DFT results

With r2SCAN+rVV10, we obtain for GeH4 adsorbed on AlN(0001), with NH2 on three in four of the top Al atoms and NH3 on the rest (coverage 1.00 per nm², intact) (remark: the slab has an unscreened polarization field) a d_min(Ge_ads···N_surf), nonbonded of 3.39 Å and a maximum change in Ge–H bond length upon adsorption of 0.006 Å.